Relaxed structures from a DFT study of Ge on Al's site next to Mg on Al's site in Al2O3 (R-3c)

They can include metastable forms, forms that only their symmetry keeps from distorting, and reference structures, such as a clean host or a free molecule. Many lattices were held, and may come from another functional. Learned potentials proposed many of the starting structures, and made any amorphous part.

A supercell with the defect (74 Al, 1 Ge, 1 Mg and 114 O atoms, charge +1, net moment 1 μB), relaxed in HSE06:
190
Lattice="4.7596 10.9917 -4.3321 7.1393 -9.6178 -4.3321 -11.8989 -1.374 -4.3321" pbc="T T T"
Al 0.012 -0.012 -11.07
Al 0.015 -2.746 -10.583
Al -2.386 1.386 -10.588
Al 2.389 1.372 -10.587
O -3.215 -2.894 -9.902
O 1.666 -2.87 -9.751
O 4.034 -1.264 -9.754
O -0.613 -1.249 -9.777
O -3.383 0.092 -9.778
O -3.11 2.878 -9.751
O -0.918 4.12 -9.751
O -3.101 5.392 -9.758
O -3.108 -5.341 -9.736
O -0.947 -4.108 -9.717
O 1.491 0.017 -9.741
O 6.228 -0.007 -9.742
O -0.736 1.258 -9.733
O 4.043 1.261 -9.748
O 1.653 2.862 -9.746
Mg -2.362 -1.331 -8.972
Al -4.771 -5.484 -8.907
Al 0.024 -5.509 -8.907
Al 2.383 -1.376 -8.912
Al 7.14 -1.403 -8.945
Al 0 2.742 -8.903
Al 4.769 2.745 -8.9
Al -4.761 2.752 -8.909
Al -2.379 6.87 -8.912
Al -4.758 -8.24 -8.417
Al 2.387 -4.128 -8.435
Al -4.756 0.015 -8.433
Al 0.015 -0.011 -8.434
Al 4.752 0.006 -8.432
Al 9.527 0.008 -8.425
Al -2.382 4.127 -8.432
Al 2.385 4.112 -8.415
Al -4.753 8.244 -8.43
Al -2.304 -4.192 -8.347
O -3.836 -9.615 -7.579
O -1.648 -8.36 -7.576
O -6.407 -8.348 -7.58
O 0.739 -6.768 -7.582
O -4.021 -6.738 -7.581
O -6.203 -5.479 -7.583
O -1.431 -5.536 -7.556
O 3.304 -5.501 -7.588
O 0.737 -4.251 -7.584
O -4.002 -4.186 -7.63
O 5.481 -4.238 -7.588
O 7.842 -2.653 -7.628
O -6.422 -2.638 -7.584
O 3.099 -2.643 -7.585
O 0.927 -1.381 -7.572
O 5.653 -1.387 -7.604
O 10.419 -1.372 -7.557
O -6.409 -0.113 -7.578
O 3.11 -0.115 -7.577
O 7.875 -0.124 -7.554
O -4.028 1.492 -7.573
O 0.728 1.485 -7.577
O 5.493 1.483 -7.582
O 10.246 1.487 -7.576
O 3.303 2.743 -7.577
O -6.218 2.751 -7.576
O -1.454 2.762 -7.579
O 8.059 2.764 -7.604
O -4.03 4.012 -7.584
O 0.733 4.011 -7.585
O 5.488 4.011 -7.585
O -6.421 5.607 -7.574
O -1.648 5.609 -7.598
O 3.111 5.606 -7.578
O -3.835 6.866 -7.589
O 0.928 6.874 -7.593
O -6.401 8.126 -7.607
O -1.654 8.13 -7.584
O -4.027 9.729 -7.587
O -1.631 -2.68 -7.529
O -3.87 -1.373 -7.526
O -1.624 -0.079 -7.506
Al 9.502 -2.781 -6.797
Al -0.001 5.494 -6.753
Al -7.138 -6.864 -6.743
Al -2.377 -6.892 -6.72
Al 2.389 -6.876 -6.743
Al -4.799 -2.753 -6.739
Al 0.045 -2.777 -6.733
Al 4.727 -2.771 -6.748
Al -7.135 1.372 -6.741
Al -2.374 1.421 -6.733
Al 2.378 1.371 -6.739
Al 7.137 1.414 -6.725
Al -4.757 5.495 -6.746
Al 4.765 5.49 -6.736
Al -2.384 9.614 -6.741
Al 4.762 -5.5 -6.259
Al -7.147 -1.367 -6.255
Ge -2.379 -1.369 -6.296
Al 2.38 -1.364 -6.259
Al 7.008 -1.368 -6.329
Al -9.511 2.738 -6.266
Al -4.764 2.745 -6.263
Al 0.007 2.748 -6.256
Al 4.746 2.751 -6.255
Al -2.387 6.864 -6.268
Al 2.385 6.865 -6.253
Al 7.144 6.87 -6.259
Al 2.381 -9.619 -6.248
Al -4.757 -5.512 -6.249
Al 0.013 -5.517 -6.244
O 4.03 -9.736 -5.407
O 1.654 -8.132 -5.421
O 6.412 -8.128 -5.412
O -0.92 -6.878 -5.404
O 3.842 -6.87 -5.425
O -3.103 -5.598 -5.424
O 1.658 -5.608 -5.415
O 6.415 -5.599 -5.412
O -5.467 -4.007 -5.426
O -0.713 -4.019 -5.402
O 4.027 -4.013 -5.419
O -8.059 -2.748 -5.419
O -3.28 -2.744 -5.421
O 1.451 -2.744 -5.411
O 6.201 -2.749 -5.43
O -10.245 -1.483 -5.42
O -5.494 -1.496 -5.4
O -0.74 -1.478 -5.417
O 4.026 -1.487 -5.419
O -7.869 0.117 -5.413
O -3.114 0.095 -5.414
O 1.644 0.113 -5.412
O 6.393 0.109 -5.415
O -10.438 1.387 -5.408
O -5.682 1.37 -5.413
O -0.926 1.387 -5.393
O 3.828 1.375 -5.413
O -7.87 2.643 -5.413
O -3.111 2.624 -5.41
O 1.65 2.637 -5.412
O 6.372 2.658 -5.407
O -5.485 4.23 -5.42
O -0.73 4.23 -5.417
O 4.025 4.241 -5.416
O -3.298 5.488 -5.423
O 1.456 5.491 -5.425
O 6.216 5.501 -5.414
O -0.736 6.748 -5.442
O 4.029 6.764 -5.407
O 1.655 8.354 -5.418
O 6.416 8.354 -5.425
O 3.837 9.615 -5.411
Al 4.759 -8.239 -4.568
Al -2.36 -4.14 -4.556
Al 2.382 -4.125 -4.571
Al -9.52 -0.001 -4.569
Al -4.781 -0.004 -4.556
Al 0.008 0.022 -4.554
Al 4.75 0.007 -4.57
Al -2.382 4.12 -4.575
Al 2.378 4.12 -4.582
Al 4.775 8.247 -4.574
Al 2.38 -6.864 -4.097
Al 0.009 -2.764 -4.069
Al -4.771 -2.745 -4.074
Al 4.747 -2.742 -4.097
Al -7.141 1.37 -4.088
Al -2.366 1.386 -4.068
Al 2.382 1.378 -4.09
Al -0.013 5.478 -4.11
Al 4.765 5.494 -4.095
O 3.113 -5.378 -3.254
O -1.646 -2.861 -3.251
O 3.104 -2.858 -3.256
O 0.722 -1.262 -3.255
O -4.023 1.252 -3.254
O 3.11 5.376 -3.252
O 0.926 -4.128 -3.245
O -4.027 -1.267 -3.249
O -6.214 -0.004 -3.245
O -1.458 -0.001 -3.245
O 3.3 0.003 -3.249
O 0.731 1.266 -3.241
O -1.645 2.865 -3.242
O 3.11 2.862 -3.248
O 0.926 4.127 -3.242
Al -2.377 -1.377 -2.403
Al 2.379 -1.373 -2.41
Al 0.004 2.752 -2.399
Al 0.001 0.003 -1.913
